Computed values

the Li6TeO6(10-11) surface (R-3) (5.0 Å film) was studied in DFT-PBE, where its IP equals 4.73 eV.

Within DFT-PBEsol, the fcc Al(110) surface (8.5 Å film) (remark: doubtful) is found to have an electronic density of states near the Fermi level (within about 0.2 eV) of 0.579 states/eV per atom.

Within SevenNet-0 (machine-learned potential), the (100) surface of RuCuAl4 (I422) (6.0 Å film) is found to have a surface energy of 1.45 J/m^2.

Within DFT-PBEsol, the m-HfO2(010) surface (7.7 Å film) is found to have a mean distance to the closest neighbouring atom of 2.001 angstrom, a height difference between the highest and lowest nuclei in the film of 6.720 angstrom and a minimum distance between any two atoms of 1.906 angstrom.

GaAl3As3Sb (Cm) was studied in PET-OMAD-S (machine-learned potential) (remark: without LO-TO splitting), where its ω_max(Γ) equals 351 cm^-1.

L12 NiPt3 was studied in DFT-PBE, where its magnetic moment equals 0.29 Bohr magnetons per atom.

the VW2Si6(001) surface (Immm) (19.0 Å film) was studied in DFT-PBEsol, where its surface energy equals 3.04 J/m^2.

Within DFT-PBE, the ZrGe(001) surface (Fm-3m) (16.2 Å film) is found to have an E_vac − EF of 4.27 eV.